Calculated properties

* Fe$_{2}$MoP$_{12}$ in Pbcn, Fe monovacancy: r2SCAN with HSE06 band edges (remark: further charges may be stable) (0/1-) CTL above the VBM 0.15 eV, (0/1-) CTL below the CBM 0.49 eV
* In$_{3}$YS$_{6}$ in P2$_{1}$/m, substitutional Tb impurity at the Y site: r2SCAN with HSE06 band edges (remark: 4f levels left out) (2+/0) CTL above the VBM 0.48 eV, (2+/0) CTL below the CBM 1.50 eV
* HfZrO4 in P-1, O vacancy, site 2i at 0.43 0.17 0.34: r2SCAN with HSE06 band edges (remark: further charges may be stable) (2+/1+) CTL above the VBM 3.48 eV, (2+/1+) CTL below the CBM 1.90 eV, (1+/0) CTL above the VBM 4.04 eV, (1+/0) CTL below the CBM 1.33 eV
* TaSmNaKO$_{5}$ in P4/nmm, H in an interstitial position: HSE06 hybrid DFT (remark: 4f levels left out) (1+/1-) CTL above the VBM 3.41 eV, (1+/1-) CTL below the CBM 1.67 eV
* alpha-potassium bifluoride, substitutional Na impurity at the K site: HSE06 hybrid DFT (1+/0) CTL above the VBM 0.92 eV, (1+/0) CTL below the CBM 8.48 eV
* AlIn$_{3}$Sb$_{4}$ in I-42m, Sb antisite on the In site, 4d site at (0, 0.5, 0.25): r2SCAN+rVV10 with HSE06 band edges (remark: further charges may be stable) (2+/1+) CTL above the VBM 0.27 eV, (2+/1+) CTL below the CBM 0.56 eV, (1+/0) CTL above the VBM 0.65 eV, (1+/0) CTL below the CBM 0.18 eV
* Ga$_{2}$SbP in I-42d, substitutional O impurity at the Sb site: r2SCAN with HSE06 band edges (remark: further charges may be stable) (1+/1-) CTL above the VBM 0.62 eV, (1+/1-) CTL below the CBM 0.97 eV
* monoclinic zirconia in P2$_{1}$/c, substitutional Al impurity at the Zr site: r2SCAN with HSE06 band edges (remark: further charges may be stable) (0/1-) CTL above the VBM 1.12 eV, (0/1-) CTL below the CBM 4.09 eV